| formula | case | theory | intrinsic atomic orbital charge on Sr [e] | intrinsic atomic orbital charge on the citrate ligand [e] | mean intrinsic atomic orbital charge per water ligand [e] | intrinsic atomic orbital charge on the hydroxide ligand [e] | intrinsic atomic orbital charge on the most positive H [e] |
|---|---|---|---|---|---|---|---|
| aqueous [Sr(C₆H₅O₇)(OH)(H₂O)₄]²⁻ ion | distorted square antiprismatic, singlet, ligand bound by 1 alcohol OH and 2 carboxyl O, protonated at coordinated alcohol O; ligand, in any protonation state: citrate | ωB97M-V/SMD//B3LYP-D4 with no outer waters | 1.78 | -2.82 | -0.06 | -0.72 | 0.419 |